Simulation summary

When antimony on the germanium site in Pd3PtGe2 (C2/c) (1 out of 8) is calculated with PET-OMAD-S (machine-learned potential), the substitutional energy is 0.34 eV.
When the (110) surface of Co3Zn (P4/mmm) (5.3 Å film) is calculated with r²SCAN, the theoretical Eg is 0.00 eV.
When zinc on the mercury site (site 1 of 3) in Cd2Hg5Te7 (I-4m2) (1 out of 10) is calculated with HSE, the theoretical largest eigenvalue gap in the neighborhood of the Fermi level is 0.411 eV and the theoretical E_LUMO − E_HOMO is 0.411 eV.
We ran r²SCAN on ZrIrGa2 (Cmcm) and found that its volume is 16.6 Å³/atom.
We ran GGA-PBEsol on niobium on the molybdenum site in CaMoO4 (I4_1/amd) (1 out of 6) and found that its total magnetic moment per cell is 1 Bohr magnetons and its maximum local spin moment is 0.185 Bohr magnetons.
We ran optPBE-vdW on PtAg3Zn4 (P4/mmm) (remark: doubtful: it includes the strain energy of another functional's geometry) and found that its formation energy from the elements is -0.14 eV atom⁻¹.
We ran HSE on zinc on the boron site (next to 2 N) in B5N2P2As (I-4m2) (1 out of 25) (remark: doubtful: it includes the strain energy of another functional's geometry) and found that its substitutional energy is 0.67 eV.
We ran HSE on a (100)-oriented surface of Zn2SnSiAs4 (I-42m) (14.2 Å thick film) and found that its theoretical direct gap Eg,dir is 0.794 eV.